Compound & Space group & System & Method & Remark & Result \\
\hline
tetragonal Al3As2Sb & I-4m2 & -0.75% uniaxial strain along [001] & AM05 & - & volume per atom 25 A^3/atom \\
Li3Ti2Zn3 & P4mm & - & PBE & - & ρ_calc 4.040 g/cc; mean nearest-neighbor separation 2.662 Å; unit-cell edge length a 4.699 Å; c-axis lattice parameter 5.822 Å; mean bond length between the Ti site and its 13 nearest neighbours 2.919 Å \\
hexagonal-diamond Ge & - & - & PBEsol & - & lowest Γ-point phonon frequency excluding acoustic modes (imaginary reported as negative) 48.31 cm⁻¹ \\
monoclinic GeSi2N4 & Cc & -3% biaxial strain in the (001) plane & PBE & doubtful & direction-averaged hole mass m_h (harmonic mean) 1.293 m₀ \\